First-principles data

## lithium orthoniobate (space group P1̄)
r2SCAN+rVV10 results
crystallographic density Dx: 3.47 g/cm3
E_coh: 5.51 eV/atom

## SbSeI (space group Pmn21)
optB86b-vdW results
crystallographic density Dx: 5.32 g/cm3
signed distance to the hull of all other phases (positive above): 119 meV/atom
expt.: SbSeI (Pnma): density = 5.88 g/cm³ (298 K, X-ray)

## Na₂ZnSiS₄ (space group C2)
r2SCAN results
crystallographic density Dx: 2.57 g/cm3
signed distance to the hull of all other phases (positive above): 50 meV/atom
E_coh: 3.60 eV/atom

## CaScReH₆ (space group F4̄3m)
r2SCAN results
crystallographic density Dx: 5.47 g/cm3
signed distance to the hull of all other phases (positive above): -60 meV/atom